First-principles data

formula & symmetry & case & functional & remark & energy of NH3's fragments side by side by a learned potential, which relaxed the structures [eV] \\
\hline
MoHfSi & Pnma & (210) face & PET-MAD, on structures that it relaxed and DFT didn't & on (210), next to Hf and Mo & -2.31 \\